Simulation summary

| crystal | symmetry | system | functional | remark | result |
|---|---|---|---|---|---|
| wurtzite GaN | P63mc | B on Ga's site next to interstitial N, charge 0, Cs symmetry, local vibrational mode: the 4th highest of 10 | DFT-r2SCAN | may lie within the host's longitudinal optical band | isotopic shift Δν in the harmonic approximation (¹⁰B relative to ¹¹B at the B atom of the defect) 9.2 1/cm; harmonic ¹⁴N → ¹⁵N isotope shift for an N atom 1.66 Å from the defect B atom -13.6 1/cm |
| cubic Y2O3 | Ia-3 | Al on Y's site next to F on O's site, charge +1, C1 symmetry, local vibrational mode: the only one, mainly a stretch of O-Al | DFT-r2SCAN | its lab check passed, but had no case like this; may lie within the host's longitudinal optical band | harmonic isotopic shift on replacing ¹⁶O with ¹⁸O at a site 1.82 Å from the defect's Al -12.3 1/cm |